Calculated properties

At the DFT-r2SCAN level, Pd$_{3}$Au$_{4}$Mn$_{2}$ [C2/m] (remark: not the ground state) shows a D$_{calc}$ of 13.98 g/cm^3, a mean NN distance of 2.792 Å, a cell parameter a of 9.002 Å, a unit cell dimension b of 4.014 Å, a cell parameter along the c axis of 8.451 Å and a conventional-cell β of 108.8 degrees.

According to DFT-r2SCAN, altaite (PbTe) has a D$_{calc}$ of 7.965 g/cm^3, a mean NN distance of 3.268 Å, a cell parameter a of 6.536 Å and a shortest Pb–X distance (X any atom) of 3.268 Å. In the lab, it shows a density of 8.1 g/cm³ and a = 6.462 Å (cubic, 299 K).

At the DFT-PBEsol level, TiSe [P-6m2] shows a D$_{calc}$ of 6.375 g/cm^3, a mean NN distance of 2.570 Å, a cell parameter a of 3.370 Å, a cell parameter along the c axis of 3.359 Å and a ⟨d$_{NN}$⟩ (Ti site, 6-fold coordination) of 2.570 Å.

According to DFT-r2SCAN, GeIn2S2Te2 [Pmm2] (at 0.5 GPa) has a D$_{calc}$ of 5.649 g/cm^3, a mean NN distance of 2.571 Å and an average distance from the In site to its first coordination shell of 2.867 Å.